Calculated properties

Compound & Case & Method & Remark & Result \\
\hline
freestanding ZrO$_2$ membrane with (001) faces and 6 cation layers, derived from the polar oIII polymorph (Pca2_1) & polar axis c, with 1 × (NH2⁻ added on the positive face and H⁺ added on the negative face) per 27 Å² cell & r²SCAN on r²SCAN+rVV10 geometries & not checked against measurements & surface energy (mean of both faces, relative to the crystal and free NH3 at 0 K) 1.41 J/m2; energy relative to the bulk monoclinic (P21/c) phase and free NH3 at 0 K 440.5 meV per cation; energy of the crystal that it was cut from relative to the bulk monoclinic (P21/c) phase 50.0 meV per cation \\
unsupported ($\bar{1}$11) nanosheet comprising 5 cationic layers of m-HfO$_2$ (P21/c) & at +1.5% biaxial strain, bare & PBEsol on r²SCAN+rVV10 geometries & not checked against measurements & surface energy (mean of both faces, relative to the equally strained crystal) 1.24 J/m2; energy relative to the bulk monoclinic (P21/c) phase without strain 365.4 meV per cation; energy of the equally strained crystal that it was cut from relative to the bulk monoclinic (P21/c) phase without strain 19.1 meV per cation; magnitude of the difference between its faces' vacuum levels 0.00 eV \\
free-standing Hf$_{0.5}$Zr$_{0.5}$O$_2$ slab (parent phase: antipolar orthorhombic Pbca, orientation: (100), cation layers: 6) & indexed on a 10.0 × 5.2 × 5.1 Å cell, Hf and Zr in alternate planes, with 1 × (O replaced by NH) on each face per 27 Å² cell & r²SCAN+rVV10 & not checked against measurements & surface energy (mean of both faces, relative to the crystal and free NH3 and H2O at 0 K) 2.95 J/m2; energy relative to the bulk monoclinic (P21/c) phase and free NH3 and H2O at 0 K 835.4 meV per cation; energy of the crystal that it was cut from relative to the bulk monoclinic (P21/c) phase 21.6 meV per cation; energy change from the bare film (per O replaced by NH, taking up NH3 and giving off H2O, negative if favorable) 1.184 eV \\